First-principles data

According to r²SCAN+rVV10 with HSE06 band edges, a Bi₂O₂Te(112)/BaMoO₄(101) stack has a valence offset (film less substrate) of 3.24 eV.
At the r²SCAN+rVV10 level, a ZnGeAs₂(100)/MgGeP₂(001) stack (remark: not checked against measurements) shows a valence offset (film less substrate) of 0.66 eV and a conduction offset (film less substrate) of -0.43 eV.
At the r²SCAN+rVV10 with HSE06 band edges level, I4/mmm Ba2ZrS4(001) on R-3m KPrS2(0001) (remark: 4f levels left out) shows a valence offset (film less substrate) of -1.25 eV and a conduction offset (film less substrate) of -2.97 eV.
According to r²SCAN+rVV10 with HSE06 band edges, F-43m BAs(110) on Cmcm Sr2Ta2O7(010) has a valence offset (film less substrate) of 2.04 eV and a conduction offset (film less substrate) of -0.56 eV.
At the r²SCAN+rVV10 with HSE06 band edges level, Fm-3m Mg2Sn(111) on P4/nmm LaCuOS(101) shows a valence offset (film less substrate) of 2.22 eV and a conduction offset (film less substrate) of -0.59 eV.
At the r²SCAN+rVV10 with HSE06 band edges level, a ThS₂(001)/HgCdO₂(100) stack shows a valence offset (film less substrate) of 0.73 eV and a conduction offset (film less substrate) of 0.53 eV.
According to r²SCAN+rVV10 with HSE06 band edges, a SrS(100)/Ag₃AsS₃(112̄0) stack has a valence offset (film less substrate) of -1.33 eV and a conduction offset (film less substrate) of 0.31 eV.
At the r²SCAN+rVV10 with HSE06 band edges level, a La₂SiO₅(101̄)/ZnTiO₃(101̄4) stack shows a valence offset (film less substrate) of 0.02 eV and a conduction offset (film less substrate) of 1.50 eV.
According to r²SCAN+rVV10 with dielectric-dependent hybrid r²SCAN band edges, a ZnSnSb₂(100)/AlSb(100) stack, lattice match 2 (remark: not checked against measurements) has a valence offset (film less substrate) of 0.59 eV and a conduction offset (film less substrate) of -0.77 eV.
At the r²SCAN+rVV10 with HSE06 band edges level, a hexagonal Si₃N₄(112̄0)/MgF₂(110) stack shows a valence offset (film less substrate) of 2.14 eV and a conduction offset (film less substrate) of -1.70 eV.
According to r²SCAN+rVV10, Fd-3m Si(100) on I-42d MgGeP2(001), fit 3 (remark: this method missed its lab check) has a valence offset (film less substrate) of 0.10 eV and a conduction offset (film less substrate) of -0.83 eV.
At the r²SCAN+rVV10 with HSE06 band edges level, a rhombohedral LaAlO₃(101̄4)/InGaSb₂(100) [zincblende (110)] stack shows a valence offset (film less substrate) of -3.82 eV and a conduction offset (film less substrate) of 1.31 eV.